Relaxed structures from a DFT study of Sn on La's site in La2O3 (P-3m1)

They can include metastable forms and reference structures, such as a clean host or a free molecule. Learned potentials proposed many of the starting structures, and made any amorphous part.

A periodic cell (La47O72Sn, charge -1), relaxed in HSE06:
120
Lattice="0 13.6321 0 11.8057 -6.816 0 0 -6.816 -12.254" pbc="T T T"
O 4.268 -7.018 -12.23
O 7.874 -6.826 -12.218
O 1.964 -2.957 -12.246
O 11.466 -0.203 -12.23
O 7.86 -0.01 -12.217
La 9.84 -7.954 -10.759
La 5.894 -1.138 -10.759
La 1.964 5.731 -10.77
La 11.797 -11.33 -10.738
La 5.908 -7.965 -10.741
La 7.865 -4.597 -10.742
La 3.937 -4.514 -10.738
La 11.788 -4.516 -10.724
La 1.964 -1.08 -10.725
La 9.825 -1.149 -10.741
La 7.869 2.219 -10.742
La 3.946 2.3 -10.724
O 7.905 -9.156 -10.139
O 11.796 -9.074 -10.054
O 5.884 -5.659 -10.057
O 9.851 -5.684 -10.092
O 1.964 -5.615 -10.061
O 3.938 -2.258 -10.054
O 7.829 -2.34 -10.139
O 5.883 1.133 -10.091
O 1.964 1.237 -10.107
O 9.85 1.157 -10.057
O 0.035 4.545 -10.059
O 3.893 4.545 -10.059
O 9.771 -7.974 -8.37
O 5.963 -1.158 -8.37
O 1.964 5.776 -8.366
O 11.787 -11.344 -8.281
O 5.923 -7.954 -8.28
O 7.864 -4.568 -8.301
O 3.946 -4.528 -8.281
O 9.811 -1.138 -8.279
O 7.87 2.248 -8.301
O 1.964 -1.061 -8.217
O 0 2.273 -8.239
O 3.928 2.273 -8.239
La 7.874 -2.308 -7.665
La 7.86 4.507 -7.666
La 0.041 4.587 -7.652
La 3.887 4.587 -7.652
La 11.767 -9.045 -7.643
La 5.894 -5.683 -7.638
La 9.834 -5.724 -7.638
La 3.966 -2.229 -7.643
La 5.9 1.092 -7.638
La 9.84 1.133 -7.638
La 1.964 1.187 -7.577
La 1.964 8.007 -7.649
O 1.964 3.725 -6.255
O 11.508 -6.954 -6.215
O 4.226 -0.139 -6.215
O 7.883 -6.821 -6.081
O 1.964 -3.358 -6.11
O 5.926 -3.387 -6.112
O 9.827 -3.436 -6.08
O 7.85 -0.005 -6.08
O 11.798 0.004 -6.117
O 5.907 3.38 -6.08
O 9.808 3.429 -6.113
O 3.936 6.82 -6.117
O 1.964 1.151 -4.949
La 11.773 -4.528 -4.668
La 1.964 -1.146 -4.672
La 3.961 2.289 -4.668
La 9.805 -7.956 -4.628
La 7.89 -4.555 -4.586
La 3.939 -4.511 -4.599
La 5.928 -1.14 -4.628
La 9.847 -1.139 -4.592
La 7.844 2.261 -4.586
La 11.795 2.305 -4.599
La 1.964 5.716 -4.645
La 5.887 5.677 -4.592
O 1.964 8.015 -3.979
O 9.869 -5.661 -3.916
O 7.913 -2.297 -3.932
O 3.904 -2.242 -3.942
O 9.836 1.143 -3.942
O 5.864 1.155 -3.916
O 0 4.518 -3.948
O 3.928 4.518 -3.948
O 7.821 4.519 -3.932
O 5.898 7.959 -3.942
O 0.024 11.39 -3.943
O 1.964 -0.782 -2.259
O 0.288 2.117 -2.254
O 3.64 2.116 -2.254
O 1.964 5.754 -2.25
O 5.953 -1.159 -2.213
O 11.801 2.308 -2.174
O 9.781 5.657 -2.213
O 3.933 9.124 -2.174
O 7.892 -4.563 -2.13
O 9.861 -1.139 -2.143
O 7.843 2.253 -2.13
O 5.873 5.677 -2.143
La 9.912 -5.714 -1.514
La 7.886 -2.282 -1.525
La 3.929 -2.194 -1.521
La 5.822 1.102 -1.514
La 9.85 1.149 -1.511
La 0.073 4.523 -1.524
La 3.855 4.523 -1.524
La 7.848 4.534 -1.525
La 1.964 7.985 -1.535
La 5.884 7.965 -1.511
La -0.001 11.438 -1.521
Sn 1.964 1.149 -1.311
O 10.007 -3.487 -0.066
O 5.728 3.329 -0.066
O 1.964 10.416 -0.1
O 9.862 3.397 -0.004
O 0.018 6.849 -0.009
O 3.91 6.849 -0.009
O 5.872 10.213 -0.004

A periodic cell (La47O72Sn, charge -2, net moment 1 μB), relaxed in HSE06:
120
Lattice="0 13.6321 0 11.8057 -6.816 0 0 -6.816 -12.254" pbc="T T T"
O 7.844 -0.004 -12.251
O 9.767 -10.168 -12.159
O 4.217 -7.023 -12.151
O 7.908 -6.835 -12.182
O 5.836 -3.419 -12.239
O 1.944 -3.001 -12.16
O 3.925 0.086 -12.227
O 1.991 3.314 -12.203
La 3.918 -4.504 -10.791
La 0.004 -4.45 -10.772
La 5.907 -1.14 -10.754
La 9.842 -1.148 -10.754
La 2.032 5.716 -10.805
La 9.788 -7.956 -10.722
La 5.892 -7.937 -10.713
La 7.87 -4.574 -10.731
La 1.97 -1.097 -10.692
La 0.038 2.269 -10.71
La 3.911 2.258 -10.695
La 7.871 2.276 -10.732
O 9.851 -5.664 -10.065
O 1.95 -5.624 -10.14
O 5.883 -5.635 -10.06
O 7.896 -2.296 -10.127
O 3.948 -2.246 -10.055
O 5.896 1.127 -10.064
O 9.878 1.136 -10.13
O 0.039 4.569 -10.141
O 7.848 -9.122 -10.04
O 11.779 -9.046 -10.039
O 1.968 1.178 -10.009
O 3.912 4.524 -10.046
O 5.977 -1.175 -8.368
O 1.975 5.778 -8.413
O 11.797 -11.328 -8.326
O 9.765 -7.962 -8.319
O 3.913 -4.518 -8.329
O 7.865 -4.546 -8.288
O 9.847 -1.139 -8.335
O 7.896 2.248 -8.295
O 5.894 -7.924 -8.249
O 1.958 -1.089 -8.192
O 0.016 2.284 -8.24
O 3.93 2.268 -8.197
La 7.902 -2.279 -7.668
La 9.859 1.129 -7.671
La 0.065 4.577 -7.669
La 1.964 7.999 -7.693
La 11.764 -9.042 -7.619
La 9.846 -5.699 -7.625
La 5.868 -5.65 -7.649
La 3.963 -2.222 -7.633
La 5.909 1.084 -7.638
La 7.839 4.521 -7.634
La 3.88 4.58 -7.64
La 1.971 1.167 -7.504
O 4.237 -0.156 -6.25
O 1.95 3.762 -6.29
O 11.522 -6.938 -6.181
O 11.8 0.027 -6.161
O 3.892 6.893 -6.158
O 7.856 -6.816 -6.073
O 1.937 -3.359 -6.075
O 5.906 -3.413 -6.127
O 9.856 -3.435 -6.075
O 7.918 -0.05 -6.146
O 5.932 3.392 -6.087
O 9.82 3.396 -6.119
O 2.003 1.176 -4.926
La 1.956 5.729 -4.651
La 9.801 -7.949 -4.615
La 7.848 -4.553 -4.614
La 3.911 -4.517 -4.615
La 5.922 -1.16 -4.638
La 9.842 -1.153 -4.606
La 4.022 2.317 -4.629
La 7.871 2.258 -4.607
La 11.789 2.277 -4.622
La 5.899 5.694 -4.611
La 11.749 -4.545 -4.542
La 1.926 -1.157 -4.545
O 7.907 -2.299 -3.954
O 3.928 -2.242 -3.959
O 5.929 1.1 -3.99
O 9.83 1.125 -3.952
O 0.014 4.55 -3.958
O 3.916 4.589 -4.022
O 1.952 8.01 -3.97
O 5.877 7.954 -3.958
O 9.794 -5.68 -3.926
O 7.818 4.513 -3.945
O 11.767 4.53 -3.944
O 4.029 2.337 -2.306
O 7.833 -4.55 -2.164
O 5.945 -1.155 -2.202
O 9.838 -1.124 -2.157
O 7.837 2.24 -2.15
O 11.779 2.261 -2.185
O 9.743 5.639 -2.178
O 1.972 5.743 -2.229
O 5.861 5.676 -2.161
O 3.939 9.099 -2.192
O 11.647 -4.421 -2.095
O 1.977 -1.306 -2.106
La 3.863 4.505 -1.552
La 9.765 -5.724 -1.523
La 3.991 -2.272 -1.493
La 7.884 -2.283 -1.511
Sn 1.45 0.855 -1.507
La 5.814 1.112 -1.541
La 9.825 1.137 -1.502
La 7.806 4.507 -1.519
La 11.723 4.512 -1.531
La 0.045 4.621 -1.493
La 5.863 7.949 -1.504
La 1.968 7.99 -1.511
O 11.68 6.744 -0.142
O 9.828 3.39 -0.03
O 0.021 6.875 -0.004
O 5.916 10.202 -0.005
